Simulation summary

Q: What does HISS give for FeCoPt4Ni4(110) in P4mm, #99 (7.5 Å film) (remark: doubtful: the cells may be in different spin or electronic states, so their differences needn't come from the stated change)?
A: The magnetic moment is 1.13 μB/atom.